DFT results

Within DFT-r2SCAN, ScPt6Ga (space group P4/mmm) is found to have a spectral position of the reflectivity minimum of 740 nm and a reflectivity at the dip of 54 %.

Within r²SCAN+rVV10, Ag2AuSbSe4 (space group I-4) is found to have a spectral position of the reflectivity minimum of 740 nm and a reflectivity at the dip of 23 %.